First-principles data

r2SCAN with HSE06 band edges predicts that antisite Rh on the Zn sublattice in zinc rhodium selenide (ZnRh₂Se₄) (Fd3̄m) (at the allowed chemical potentials that minimize its formation energy) has a formation energy with Fermi level in mid gap of 0.63 eV.
r2SCAN+rVV10 with HSE06 band edges gives antisite Tb on the K sublattice in potassium terbium sulfide (KTbS₂) (R3̄m) (remark: further charges may be stable; 4f levels left out) a transition level above valence band (+2/+1) of 2.95 eV, a transition level below conduction band (+2/+1) of 0.25 eV, a transition level above valence band (+1/0) of 3.13 eV and a transition level below conduction band (+1/0) of 0.06 eV.
r2SCAN predicts that the (100) surface of K3O(NO2) (I4cm) (ending in K over O, from the bulk band edges) has an ionization energy of 1.95 eV.
HSE06 predicts that the (010) facet of SnSiO₃ (P2/c) (terminated by Sn₂O₂ (out of Sn₂O₆) over 4 O (out of Sn₂O₆) and 2 Si, from the bulk band edges) has an electron affinity of 2.75 eV.
r2SCAN with HSE06 band edges predicts that a Sm atom occupying an Ag lattice site in silver copper sulfide (AgCuS) (Pnma) (remark: further charges may be stable) has a unpaired electrons outside 4f shells (charge +2) of 0.00, a unpaired electrons outside 4f shells (charge +1) of 1 and a unpaired electrons outside 4f shells (charge 0) of 0.00.
HSE06 gives the H interstitial in 2H-WSe₂ a transition level above valence band (+1/0) of 1.15 eV and a transition level below conduction band (+1/0) of 0.37 eV.
r2SCAN+rVV10 predicts that the (111) facet of Ag₂CdSnSe₃S (Cm) (terminated by Se over Sn and, on the other side, terminated by Ag over Se) has a mean surface energy of 0.49 J/m² and a mean tensile surface stress averaged over directions of 0.3 N/m.
r2SCAN predicts that the (101̄0) facet of zirconium iron antimonide (Zr₆FeSb₂) (P6̄2m) (terminated by Zr over Sb) has a surface energy of 1.44 J/m².
r2SCAN with HSE06 band edges gives In vacancy in InSiP3 (Pnma) (in the growth that favours it most) (remark: further charges may be stable) a formation energy with Fermi level at valence band top (charge 0) of 1.75 eV, a formation energy with Fermi level at valence band top (charge -1) of 1.76 eV, a formation energy with Fermi level at valence band top (charge -2) of 1.82 eV and a formation energy with Fermi level at valence band top (charge -3) of 1.96 eV.
HSE06 predicts that the (100) facet of OsSbS (P2₁/c) (terminated by S over Os, from the bulk band edges) has an ionization energy of 5.37 eV.
r2SCAN+rVV10 with HSE06 band edges gives a Br vacancy in sodium samarium bromide (Na₃SmBr₆) (R3̄) a zero phonon line (hole capture at charge 0) of 4.33 eV, a relaxation energy (hole capture at charge 0) of 1.28 eV, a mean phonon energy (hole capture at charge 0) of 16 meV, a lower bound on the Huang Rhys factor (hole capture at charge 0) of 78.7, a classical barrier to nonradiative capture (hole capture at charge 0) of 1.83 eV and an emission peak if radiative (hole capture at charge 0) of 3.05 eV.
r2SCAN gives the (110) surface of Mn5Ge2 (Ibam) (ending in Mn over Ge) a work function of 4.38 eV.
r2SCAN+U gives TaMo2O6 (P42nm) a nearest neighbours (Ta–O) of 1.97 Å and a nearest neighbours (Mo–O) of 2.01 Å.
HSE06 gives a random alloy of Pt0.75Mo0.25Se2 (P-3m1) a calculated band gap of 0.53 eV.
HSE06 predicts that Mg vacancy in MgZn7Se8 (F-43m) (remark: further charges may be stable) has a zero phonon line (electron capture at charge -1) of 1.64 eV, a relaxation energy (electron capture at charge -1) of 0.32 eV, a mean phonon energy (electron capture at charge -1) of 22 meV, a lower bound on the Huang Rhys factor (electron capture at charge -1) of 14.8, a classical barrier to nonradiative capture (electron capture at charge -1) of 1.35 eV and an emission peak if radiative (electron capture at charge -1) of 1.31 eV.
r2SCAN with HSE06 band edges gives F on Se's site in rock-salt MgSe (Fm-3m) a transition level above valence band (+1/0) of 2.64 eV and a transition level below conduction band (+1/0) of 0.01 eV.